[r2SCAN+rVV10] InTlNa2Cl6 (No. 146): energy above hull = 33 meV/atom, cohesive energy = 3.19 eV/atom, density = 3.59 g/cm³, formation energy with spin-orbit coupling = -1.653 eV/atom
[DFT-HSE06] PtNi3Y2P4 (No. 115): theoretical band gap with spin-orbit coupling = 0.00 eV
[DFT-r2SCAN] MgY5 (No. 8): energy of formation = 0.0 eV per atom
[DFT-r2SCAN] Ga3Ti10As3 (No. 189): field gradient Vzz (Ga) = 6.59 ×10²¹ V/m², field gradient's asymmetry (Ga) = 0.66, quadrupole coupling size (Ga) = 27.2 MHz, highest NQR line (Ga) = 14.6 MHz, field gradient Vzz (As) = 6.97 ×10²¹ V/m², field gradient's asymmetry (As) = 0.79
[r2SCAN+U] Co2O3 (cobaltic oxide) (No. 148): volume = 9 Å³ per atom
[DFT-r2SCAN] Ir5Ca2Si4 (No. 69): field gradient Vzz (Ca) = 1.42 ×10²¹ V/m², field gradient's asymmetry (Ca) = 0.90, quadrupole coupling size (Ca) = 1.40 MHz, highest NQR line (Ca) = 0.274 MHz, field gradient Vzz (Si) = -4.33 ×10²¹ V/m², field gradient's asymmetry (Si) = 0.90
[DFT-HSE06] perovskite RhCaO3: theoretical band gap = 0.5 eV
[DFT-r2SCAN] Ru5Nb2ScB2 (No. 65): mean interband ε2 from 800 to 2500 nm = 18